Within HISS, Ti4PtNiAl6 (Imm2, no. 44) is found to have a D(E) averaged from about 0.4 eV below to about 0.4 eV above EF of 0.395 states/eV per atom.
Within TM, In5BP6 (C2/m, no. 12) is found to have a D(E) averaged from about 0.4 eV below to about 0.4 eV above EF of 0.316 states/eV per atom.
Within HISS, Cr3C (Pnma, no. 62) is found to have a D(E) averaged from about 0.4 eV below to about 0.4 eV above EF of 0.382 states/eV per atom.
Within r²SCAN+D4, C6H8As2O4 (P2_1/c, no. 14) is found to have a D(E) averaged from about 0.4 eV below to about 0.4 eV above EF of 0.035 states/eV per atom.
SrCaNi8Sn4 (I422, no. 97) was studied in PBEsol+SOC, where its D(E) averaged from about 0.4 eV below to about 0.4 eV above EF equals 0.748 states/eV per atom.
Within vdW-DF-C09, anticotunnite Mg2Si is found to have a D(E) averaged from about 0.4 eV below to about 0.4 eV above EF of 0.217 states/eV per atom.
Zr4ZnCdS (P-1, no. 2) was studied in SOGGA, where its D(E) averaged from about 0.4 eV below to about 0.4 eV above EF equals 0.908 states/eV per atom.
Co5Pt6 (Immm) was studied in r²SCAN+rVV10, where its D(E) averaged from about 0.4 eV below to about 0.4 eV above EF equals 0.839 states/eV per atom, its spin polarisation of the electronic states near the Fermi level equals -58.44 % and its largest local spin magnetic moment μ_spin equals 2.205 μ_B.